Computed values

According to GGA-PBEsol, Hf2Zr4FeSn2 (Amm2) has an electronic DOS in a window of about ±0.2 eV centered on the Fermi energy of 1.076 states/eV per atom, a Hill shear modulus of 54.71 GPa, an E_VRH of 142.4 GPa, a Poisson's ratio (Voigt–Reuss–Hill average) of 0.301, an aggregate compressional wave velocity VP of 4.591 km s⁻¹ and a shear sound speed (polycrystalline) of 2.447 km s⁻¹.

At the WC level, Zr₃CrIn₂C₂ (zirconium chromium indium carbide) (P3m1) shows an electronic DOS in a window of about ±0.2 eV centered on the Fermi energy of 0.362 states/eV per atom, an electron spin polarization in an energy window around EF of 22.59 % and a largest single-site spin moment (m_max) of 1.990 μ_B.

According to GGA-PBEsol, Y₂Ni₄AlGe₃ (yttrium nickel aluminum germanide) (P-4m2) (+3% [100] uniaxial strain) has an electronic DOS in a window of about ±0.2 eV centered on the Fermi energy of 0.602 states/eV per atom, a strain energy Es of 6.227 meV/atom and a σ_uniaxial (tensile > 0) of 4.176 GPa.

According to HSE06, AuPd3 (Cmmm) (remark: doubtful: it relaxed to a cell whose proportions differ from the given one's by over 8%) has an electronic DOS in a window of about ±0.2 eV centered on the Fermi energy of 0.936 states/eV per atom and an average vF of 3.547 10⁵ m/s.

At the r²SCAN level, TiTa₂VC₄ (titanium tantalum vanadium carbide) (R3m) shows an electronic DOS in a window of about ±0.2 eV centered on the Fermi energy of 0.374 states/eV per atom.

At the GGA-PBEsol level, ScZr₂In₃ intermetallic (Cmmm) (biaxially strained by -3.6% in the (010) plane, cell otherwise fixed) shows an electronic DOS in a window of about ±0.2 eV centered on the Fermi energy of 0.737 states/eV per atom, a strain energy Es of 41.21 meV/atom and an average in-plane stress (tensile positive) of -9.337 GPa.

At the r²SCAN level, Co3Ge (Fm-3m) shows an electronic DOS in a window of about ±0.2 eV centered on the Fermi energy of 0.723 states/eV per atom, an average vF of 3.590 10⁵ m/s, an electron spin polarization in an energy window around EF of -52.42 % and a largest single-site spin moment (m_max) of 1.822 μ_B.

At the GGA-PBEsol level, Mg3Sc2Co2 (C2/m) (-1.6% uniaxial strain along [001]) shows an electronic DOS in a window of about ±0.2 eV centered on the Fermi energy of 0.702 states/eV per atom, a strain energy Es of 0.627 meV/atom and a σ_uniaxial (tensile > 0) of -0.772 GPa.

At the r²SCAN level, VPdCoNi intermetallic (Pmmm) shows an electronic DOS in a window of about ±0.2 eV centered on the Fermi energy of 0.797 states/eV per atom and an average vF of 1.959 10⁵ m/s.

At the TPSS level, Ca₈Ir intermetallic (Fm-3m) (remark: doubtful) shows an electronic DOS in a window of about ±0.2 eV centered on the Fermi energy of 0.733 states/eV per atom.

At the r²SCAN level, Z-phase CrNbN (biaxially strained by +1.6% in the (100) plane, cell otherwise fixed) shows an electronic DOS in a window of about ±0.2 eV centered on the Fermi energy of 0.375 states/eV per atom, a strain energy Es of 11.35 meV/atom and an average in-plane stress (tensile positive) of 10.06 GPa.

According to HSE06, LaHgGa (P63/mmc) (on the lattice of LaZnGa) has an electronic DOS in a window of about ±0.2 eV centered on the Fermi energy of 0.489 states/eV per atom.